First-principles data

rock-salt CsF (Fm-3m) by DFT (PBEsol) => cell length a 5.957 Å, D_calc 4.772 g/cm^3, mean nearest-neighbour (NN) spacing 2.979 Å, average distance between Cs and its 6 nearest neighbours 2.979 Å [experiment: a = 6.014 Å (NaCl structure, 298 K), density 4.627 g/cm³ (NaCl structure)]